HSE03 predicts that Zr2Nb2Fe4AsP3 (Pm) (remark: doubtful: it includes the strain energy of another functional's geometry) has an enthalpy of mixing ΔH_mix from the Pmn21 end members ZrNbFe2P2 and ZrNbFe2As2 of 7.386 meV per atom.